Calculated properties

Compound & System & Method & Remark & CBM depth below vacuum [eV] & measured \\
\hline
W2Mo2S5Se3 & iodine on the selenium site (site 2 of 3) in a sheet, x_I = 11.1% & r2SCAN & doubtful & 3.7 & - \\
ordered chalcopyrite zinc tin phosphide(110) & film 3.9 angstroms in thickness & PBE & - & 4.1 & ZnSnP2 (chalcopyrite, I-42d): electron affinity 4.25 eV \\